Calculated properties

RuOF3(a) → RuOF2(a) + F(a) on the Ru(0001) facet
functional: rev-vdW-DF2
breaking Ru-F bond distance at the TS: 2.12 Å
magnitude of the imaginary vibrational wavenumber at the saddle point, slab kept rigid: 75 cm⁻¹
Q_ads^TS (Bader, net): -1.43 e
zero-point energy contribution to the forward activation barrier: -0.03 eV